When α-cobalt in P6_3/mmc (-2.4% axial strain along [1-100] at fixed cross-section) is calculated with MACE-MPA-0 (machine-learned potential), the strain energy is 7.078 meV atom⁻¹ and the axial stress under uniaxial loading (tensile positive) is -9.100 GPa. When Sn2H2Cl4 in P2_1/c (+2% isotropic strain within the (001) plane) is calculated with rVV10, the strain energy is 0.826 meV atom⁻¹ and the average in-plane normal stress (+ tensile, − compressive) is 0.261 GPa. When tungsten in Fd-3m (+1.5% isotropic strain within the (001) plane) is calculated with GFN1-xTB (tight binding), the strain energy is 4.518 meV atom⁻¹ and the average in-plane normal stress (+ tensile, − compressive) is 2.224 GPa. When Ni2CoFe in I4/mmm (-2.4% isotropic strain within the (001) plane) is calculated with PET-OMat-S (machine-learned potential), the strain energy is 13.03 meV atom⁻¹ and the average in-plane normal stress (+ tensile, − compressive) is -8.379 GPa. When Cu6CoPt in P4/mmm (+2.4% isotropic strain within the (001) plane) is calculated with EAM (force field), the strain energy is 4.770 meV atom⁻¹ and the average in-plane normal stress (+ tensile, − compressive) is 2.488 GPa. When CoIrPt4Al8 in C2/m (-1.6% biaxial strain in the (010) plane) is calculated with PET-OMAD-S (machine-learned potential), the strain energy is 7.862 meV atom⁻¹ and the average in-plane normal stress (+ tensile, − compressive) is -5.436 GPa. We ran r2SCAN on ordered W0.5Mo0.5O3 in R3m (-1.5% biaxial (0001) strain at constant perpendicular cell length) and found that its strain energy is 7.637 meV atom⁻¹ and its average in-plane normal stress (+ tensile, − compressive) is -5.603 GPa. We ran r2SCAN+rVV10 on YbLaH2O4 in Pm (-2.4% isotropic strain within the (100) plane) (remark: 4f levels left out) and found that its strain energy is 8.616 meV atom⁻¹ and its average in-plane normal stress (+ tensile, − compressive) is -4.842 GPa. We ran r2SCAN on Ba4SnGe3O12 in P1 (+2% biaxial strain in the (001) plane) (remark: doubtful: two programs disagree under PBEsol) and found that its strain energy is 3.930 meV atom⁻¹. We ran MACE-MPA-0 (machine-learned potential) on Ga3In3PAs5 in R3 (+1% axial strain along [0001] at fixed cross-section) and found that its strain energy is 0.946 meV atom⁻¹ and its axial stress under uniaxial loading (tensile positive) is 1.145 GPa. When HgCsN3O6 in R3 (-1.5% isotropic strain within the (0001) plane) is calculated with PBEsol, the strain energy is 1.069 meV atom⁻¹ and the average in-plane normal stress (+ tensile, − compressive) is -0.603 GPa. We ran PET-OMat-S (machine-learned potential) on Ti4GeN2 in Cmcm (+3% uniaxial deformation along [100]) and found that its strain energy is 5.413 meV atom⁻¹ and its axial stress under uniaxial loading (tensile positive) is 4.994 GPa. We ran r2SCAN on Ga2In4P5As in P3m1 (+3% uniaxial deformation along [1-100]) and found that its strain energy is 6.544 meV atom⁻¹ and its axial stress under uniaxial loading (tensile positive) is 2.927 GPa. When Cu3FeC6N6 in P-31m (-1% isotropic strain within the (11-20) plane) is calculated with PET-OMat-S (machine-learned potential), the strain energy is 0.528 meV atom⁻¹ and the average in-plane normal stress (+ tensile, − compressive) is -0.442 GPa. We ran LDA on rock salt yttrium nitride in Fm-3m (-1% isotropic strain within the (111) plane) and found that its strain energy is 3.463 meV atom⁻¹ and its average in-plane normal stress (+ tensile, − compressive) is -4.056 GPa. When Mn3Sn2 in Pnma (+3.6% shear strain between [100] and [010]) is calculated with r2SCAN (remark: doubtful), the strain energy is 4.490 meV atom⁻¹ and the shear component of the stress tensor is 2.138 GPa. We ran SevenNet-l3i5 (machine-learned potential) on Zr5RuN5 in C2/m (+3% axial strain along [100] at fixed cross-section) and found that its strain energy is 10.29 meV atom⁻¹ and its axial stress under uniaxial loading (tensile positive) is 7.455 GPa. We ran r2SCAN on paraelectric barium aluminate (+2.4% isotropic strain within the (0001) plane) and found that its strain energy is 9.352 meV atom⁻¹ and its average in-plane normal stress (+ tensile, − compressive) is 4.351 GPa. When AlMg2NaSeS3 in Cm (+2% isotropic strain within the (010) plane) is calculated with PET-OMat-S (machine-learned potential), the strain energy is 3.481 meV atom⁻¹ and the average in-plane normal stress (+ tensile, − compressive) is 1.173 GPa. When BiRuNaSbO6 in R3 (+2.4% isotropic strain within the (0001) plane) is calculated with r2SCAN (remark: doubtful), the strain energy is 11.56 meV atom⁻¹. We ran PET-OMat-S+D3(BJ) (machine-learned potential) on ordered Sn0.375Ge0.3125Si0.3125 in P3m1 (+2% biaxial (0001) strain at constant perpendicular cell length) and found that its strain energy is 7.488 meV atom⁻¹ and its average in-plane normal stress (+ tensile, − compressive) is 2.182 GPa. We ran r2SCAN on α-quartz silica in P3_221 (under +3% shear between [0001] and [11-20]) and found that its strain energy is 2.160 meV atom⁻¹ and its shear component of the stress tensor is 1.765 GPa. We ran rev-vdW-DF2 on Sb4S3Se2Te in P3m1 (-0.75% uniaxial strain along [1-100]) and found that its strain energy is 0.323 meV atom⁻¹ and its axial stress under uniaxial loading (tensile positive) is -0.494 GPa. When tellurantimony (antimony telluride) (under +2.25% shear between [1-100] and [0001]) is calculated with r2SCAN+D3(BJ), the strain energy is 0.988 meV atom⁻¹ and the shear component of the stress tensor is 0.404 GPa.